First-principles data

Formula & Symmetry & System & Functional & Remark & Result \\
\hline
Ag$_{2}$MgGeO$_{4}$ & I-4 & (001) face, outermost layer half a layer of AgMg, subsurface 2 O, from the bulk band edges & DFT-r2SCAN & - & EA 5.5 eV \\
Sn$_{2}$O(SO$_{4}$) & P-42$_{1}$c & H$_{\mathrm{i}}$, at the defect's most favorable μ limit & r2SCAN with HSE06 band edges & - & ΔE$_{f}$(q = +1) with the Fermi energy at the VBM -0.57 eV; ΔE$_{f}$(q = 0) with the Fermi energy at the VBM 2.64 eV; ΔE$_{f}$(q = -1) with the Fermi energy at the VBM 4.79 eV \\
ordered Hg$_{0.75}$Cd$_{0.25}$S & I-42m & Mn$_{\mathrm{Cd}}$ & r2SCAN+rVV10 with HSE06 band edges & - & (1+/0) charge transition level above the VBM 0.12 eV; (1+/0) charge transition level below the CBM 0.70 eV \\
romarchite (SnO) & - & Va$_{\mathrm{Sn}}$-Y$_{\mathrm{Sn}}$ associate & DFT-HSE06 & - & association energy for Y$_{\mathrm{Sn}}^{1+}$ + Va$_{\mathrm{Sn}}^{2-}$ -> (Y$_{\mathrm{Sn}}$–Va$_{\mathrm{Sn}}$)$^{1-}$ (energy released on pairing) 0.71 eV \\
HfTaC$_{2}$ & P4/mmm & (100) face, outermost layer half a layer of HfC, subsurface TaC & DFT-r2SCAN & - & work function φ 2.8 eV \\
Cu$_{2}$GeS$_{3}$ & Imm2 & Mn$_{\mathrm{Cu}}$ & r2SCAN with HSE06 band edges & further charges may be stable & unpaired-spin count for q = +1 5 \\
SrPtIn2 & Cmcm & (010) surface, ending in Sr over 2 In & DFT-r2SCAN & - & outward relaxation of surface Sr atoms relative to the slab center -0.15 Å \\
PrMnB$_{4}$ & Pbam & (110) face, outermost layer PrB, subsurface B & DFT-r2SCAN & - & work function φ 3.0 eV \\
zincblende GaAs & - & interstitial Ti (Ti$_{\mathrm{i}}$) diffusion, +1 charge state, unpaired electrons: 3 & DFT-r2SCAN & - & E$_{mig}$ for 3D diffusion 1.54 eV \\
Th2H2SeS2 & R-3m & - & DFT-HSE06 & - & calculated monolayer bandgap E$_{g}$ 3.63 eV \\
MgHg$_{2}$Se$_{3}$ & Imm2 & Hg$_{\mathrm{Se}}$, 4d site at (0, 0.16, 0.25) & DFT-HSE06 & - & (2+/1+) charge transition level above the VBM 0.95 eV; (2+/1+) charge transition level below the CBM 0.02 eV; (1+/0) charge transition level above the VBM 0.97 eV; (1+/0) charge transition level below the CBM 0.00 eV \\
baddeleyite-type HfO$_{2}$ & - & H$_{\mathrm{i}}$-W$_{\mathrm{Hf}}$ associate & DFT-HSE06 & some electrons of W_Hf–H_i(-2) may be the host's own; some electrons of W_Hf–H_i(-3) may be the host's own & (2-/3-) charge transition level above the VBM 5.19 eV; (2-/3-) charge transition level below the CBM 0.49 eV \\